Calculated properties

Ge(111) whose outermost Ge atoms each hold one H, reaction Ge-H* + WF6 → Ge-WF5* + HF (ligand exchange on a hydrogen-ended surface), surface supercell of 1.25 nm² | r²SCAN+rVV10 | transition-state interatomic distance of the H–F bond made in the reaction 1.17 angstrom | transition-state interatomic distance of the W–Ge bond made in the reaction 3.03 angstrom | d(Ge–H) at the TS (bond cleaved) 1.83 angstrom | d(W–F) at the TS (bond cleaved) 2.12 angstrom | lower limit of the transition-state imaginary frequency 791 cm^-1